compound  symmetry  system  method  remark  result
3-atom Nb nanocluster on β-Si3N4(10-10) whose surface holds 4.5 NH2 and 4.5 NH per nm²  -  energetically best arrangement flat on the substrate  r2SCAN+rVV10  the flat form isn't level  shortest Nb-Nb distance within the cluster 2.33 Å; shortest distance to a surface N atom 2.21 Å; net Bader charge on the cluster 0.96 e; net Hirshfeld spin moment on the cluster 0.9 μB; adhesion energy against the free cluster frozen in this shape (positive if bound) 3.66 eV
monoclinic zirconia  -  substitutional vanadium on the Zr site, charge 0, spin 1/2, about C1 symmetry, nucleus: Zr with 7 O at 2.04 to 2.29 Å, 3.15 Å from the atom with the most spin  hybrid DFT (HSE06)  hardly checked against measurements for such a metal; the isotropic part is numerically unsure by about 3 MHz; the isotropic part lacks core polarization  isotropic ⁹¹Zr hyperfine coupling a -15.0 MHz
an O vacancy with added S near the interface of amorphous HfO2 on amorphous SiO2  -  1.2 Å into the amorphous HfO2 from interface 1  HISS  one site in one model; a metastable level in HSE06; includes a wider rearrangement of the stack; the same calculation in HSE06 missed its lab check  transition level above valence band of amorphous HfO2 (+3/+2) 1.66 eV
argutite (germanium dioxide)  -  substitutional N on the O site adjacent to substitutional N on the O site (N_O–N_O), charge -1, spin 1/2, about C1 symmetry, nucleus: Ge with 5 O at 1.89 to 1.90 Å and 1 N at 1.92 Å, 1.92 Å from the atom with the most spin  hybrid DFT (HSE06)  the isotropic part lacks core polarization  principal ⁷³Ge hyperfine value (smallest in size) 15.2 MHz; principal ⁷³Ge hyperfine value (middle in size) 15.4 MHz; principal ⁷³Ge hyperfine value (largest in size) 16.6 MHz
amorphous phase of In-Ga-Zn-O with 5:1:6 cation stoichiometry  -  O atom (bonded to 2 In and 2 Zn; 2.65 Å from the defect) at an O vacancy with one H 2.7 Å away (charge -1; as H on metal; the missing O was bonded to 1 In and 3 Zn; the metals nearest to the vacant site are Zn at 1.6 Å, Zn at 1.8 Å, In at 2.0 Å, Zn at 2.2 Å and Zn at 3.1 Å)  DFT (r2SCAN)  such values missed their lab check; a learned potential made the glass; it may ionize in a larger cell; metals trap two of the electrons, and in HSE06 such forms are almost never as stable as charge +1  quadrupole coupling C_Q of ¹⁷O 1.99 MHz; field-gradient asymmetry η 0.26
monoclinic HfO2(-111) hydroxylated to 2.3 bridged and 2.3 terminal OH groups/nm²  -  C atom (bonded to 2 H, C and Ru) of intact adsorbed RuCpEt(CO)2, θ = 0.76 nm⁻²  r2SCAN on r2SCAN+rVV10 geometries  -  Bader charge of C (ground state) -0.12 e; Bader charge of C (with the core hole, counting its charge) -1.06 e; adsorbate's gain of Bader electrons with the core hole (which overstates the charge transfer) 0.11
Sc at the Σ5 (210)[001] symmetric tilt grain boundary in bcc Mo  -  1.13 solute atoms per nm²  RPBE  the same calculation in r2SCAN missed its lab check  segregation energy from its most stable site in bulk Mo (negative if bound) (most stable site) -0.55 eV
Ti adatom on a free-standing 1H-MoS2 monolayer with a single top-side S vacancy, biaxially stretched by 4%  -  -  RPBE on r2SCAN+rVV10 geometries  the same calculation in r2SCAN+rVV10 missed its lab check  binding energy (at its deepest site, against the free atom, positive if bound) 5.04 eV; energy relative to the free atom (at the transition state for passing through) -2.10 eV; energy relative to an adatom on the pristine sheet (at its deepest site) -2.76 eV; energy relative to an adatom on the pristine sheet (at the transition state for passing through) 0.18 eV
IrH(PF3)4(a) → IrH(PF3)3(a) + PF3(a) on oxygen-precovered iridium (111) at 5.0 O nm⁻²  -  1.61 nm² of surface per periodic cell  harmonic transition-state theory on rev-vdW-DF2  this method missed its lab check on clean surfaces' barriers; the saddle is mainly another motion than the bond's breaking; may be too fast, as any rise to the separated fragments isn't counted  log10 of the forward rate constant in s⁻¹ (200 °C) 2.1; log10 of the forward rate constant in s⁻¹ (300 °C) 3.7; log10 of the forward rate constant in s⁻¹ (400 °C) 4.8
tetragonal Al3 Ru2  I4/mmm  vacancy-assisted Ag migration, substitutional on the Ru site, paired with V_Ru  DFT (r2SCAN)  this method missed its lab check; an upper bound  activation energy of diffusion at a fixed vacancy concentration 3.14 eV
Ga on Al's site near the interface of amorphous Al2O3 on amorphous InGa3Zn2O8  -  4.8 Å into the amorphous Al2O3 from interface 2, at a site bonded to 5 O  TASK  one site in one model; shallow levels aren't counted  stable charge across the gap of amorphous InGa3Zn2O8 0.00 e
Ti_6 cluster on monolayer WS2  -  lowest total energy among the structures sampled, no cluster-surface reaction  rev-vdW-DF2  the same calculation in r2SCAN+rVV10 missed its lab check; the intact adatom is only metastable; rests on an intact structure that is metastable against reacting with the surface  binding energy per atom against isolated adatoms (positive if bound) 1.67 eV; energy to detach one atom as an isolated adatom 2.12 eV
a shorted capacitor of wurtzite AlN (0001) between Ti-ended TiN(111) electrodes  -  8 cation planes thick, rock-salt TiN strained to fit the film, abrupt single-domain model, with 1/3 N added for each outermost cation at its top interface, polarized away from the top interface, planes counted from the interface that the polarization points away from  r2SCAN+rVV10  not checked against measurements  density of states at the Fermi level in cation plane 1 0.011 per eV per cation; density of states at the Fermi level in cation plane 2 0.00076 per eV per cation; density of states at the Fermi level in cation plane 3 7.9e-05 per eV per cation; density of states at the Fermi level in cation plane 4 1e-05 per eV per cation; density of states at the Fermi level in cation plane 5 2.8e-05 per eV per cation; density of states at the Fermi level in cation plane 6 0.00023 per eV per cation
amorphous phase of In-Ga-Zn-O with 1:2:1 cation stoichiometry  -  Ga atom (bonded to 4 O; 2.22 Å from the defect) at interstitial H (charge -1; as a hydroxyl; nearest metals Ga at 2.2 Å, Zn at 2.4 Å, Zn at 2.5 Å, Ga at 2.5 Å and Zn at 2.6 Å)  HSE06 on r2SCAN geometries  such values missed their lab check; a learned potential made the glass; metals trap two of the electrons, and in HSE06 such forms are almost never as stable as charge +1; includes a lasting rearrangement of the glass  quadrupole coupling C_Q of ⁷¹Ga 9.6 MHz
2H-tungsten diselenide  -  substitutional Re on the W site (Re_W), total magnetic moment 0 μB for q = +1 and 1 μB for q = 0  DFT (r2SCAN)  from an extrapolated curve; such barriers missed their lab check, and real ones can be far lower  classical capture barrier from the configuration-coordinate curves (electron capture at charge +1) 0.00 eV; Marcus capture barrier (electron capture at charge +1) 0.00 eV; classical capture barrier from the configuration-coordinate curves (hole capture at charge 0) 0.57 eV; Marcus capture barrier (hole capture at charge 0) 0.79 eV
hydroxylated α-cristobalite SiO2(101) with 4.9 single silanols per nm²  -  reaction O-SiHMe(OEt)* + O3 → O-SiMe(OEt)(OOOH)* (oxidant's insertion; following O-H* + SiHMe(OEt)2 → O-SiHMe(OEt)* + EtOH; the grafted Si is bonded to one O of the surface), cell cross-section 1.63 nm² parallel to the surface  RPBE//r2SCAN+rVV10  not checked against measurements  adsorption energy before reaction (negative if bound) 0.22 eV; reaction energy (from the separated reactants to the product) -2.84 eV; reaction energy (from the separated reactants to the product, at the best site found) -2.95 eV